r2SCAN run on gallium mononitride in P63mc, ordered alloy with Cd substituting for 1 of 8 Ga atoms, wurtzite-type, uncharged Ga7CdN8 cell in space group P3m1, under pure shear stress along [-12-10] on (10-10), remaining stresses relaxed (remark: run without spin, though a magnetic state lies lower at the highest stress) finished: shear component of the Cauchy stress at an imposed shear strain of 21% = 14.7 GPa, shear component of the Cauchy stress at an imposed shear strain of 24.5% = 15.6 GPa, shear component of the Cauchy stress at an imposed shear strain of 28% = 15.2 GPa
RPBE//rev-vdW-DF2 run on PH* → H* + P* on Ru/Si-terminated CsCl-type RuSi(110) (remark: not checked against measurements) finished: ΔrE for separately adsorbed species = -0.09 eV
LAK on r2SCAN geometries run on amorphous mixed oxide of indium, gallium and zinc in the atomic proportions 4:1:1, O atom (bonded to 2 In, 1 Ga and 1 Zn at 2.04 to 2.22 Å), sample 4, generated by quenching, no defect introduced (remark: such values missed their lab check; a learned potential made the glass) finished: ¹⁷O quadrupolar coupling constant C_Q = 2.87 MHz
r2SCAN+rVV10 run on a free-standing (100) film of 8 cation layers cut from tetragonal (P42/nmc) ZrO2, indexed on a 3.6 × 3.6 × 5.2 Å cell, with 1 × (O replaced by 2 F) on each face per 37 Å² cell (remark: not checked against measurements; it may have no barrier to the lower form; only metastable) finished: percent change in the distance between cation planes 1 and 2 with respect to the bulk (counting inward from each surface and averaging the two) = -17.2 %, percent change in the distance between cation planes 2 and 3 with respect to the bulk (counting inward from each surface and averaging the two) = 12.2 %, percent change in the distance between cation planes 3 and 4 with respect to the bulk (counting inward from each surface and averaging the two) = -6.8 %, percent change in the distance between cation planes 4 and 5 with respect to the bulk (counting inward from each surface and averaging the two) = 6.6 %
CCSD(T)//ωB97X-D3(BJ) run on gaseous MgH(tBu), name: (tert-butyl)hydridomagnesium (remark: not checked against measurements) finished: IP_vert = 7.97 eV, adiabatic ionization energy (AIE) = 7.31 eV, adiabatic electron affinity (AEA) = 0.28 eV, VDE of the anion = 0.73 eV
HSE06 on r2SCAN geometries run on amorphous mixed oxide of indium, gallium and zinc in the atomic proportions 4:2:3, O atom (bonded to 2 In and 2 Zn at 1.91 to 2.28 Å), sample 5, generated by quenching, no defect introduced (remark: such values missed their lab check; a learned potential made the glass) finished: ¹⁷O quadrupolar coupling constant C_Q = 2.13 MHz
PBE0-D3(BJ)/SMD//B3LYP-D4 run on aqueous etching reaction in which HF acts with ethanoic acid to split the Si–N bond of Si(NH2)3-N(SiH3)2 (a model cluster for Si3N4), microsolvated by 3 additional H2O, c(preassociated etchant) = 1 mol/L, associative path (remark: this method missed its lab check; the change with temperature is unreliable; probably overstates the barrier, as another protonated group would leave first; another path, with a much lower barrier, may be taken instead; ωB97M-V's Si-N barriers are far below those from measured etch rates) finished: decadic logarithm of the Eyring–Polanyi rate per bond in s⁻¹ at 80 °C with the pre-formed etchant complex at 1 mol dm⁻³ = 0.2
ωB97M-V//PBE0-D3(BJ) run on gas-phase reaction Al(CH2CHCH2)Cl2 → Al(CH2CHCH)Cl + HCl (remark: not checked against measurements) finished: enthalpy change for the reaction at 298 K = 239.2 kJ mol⁻¹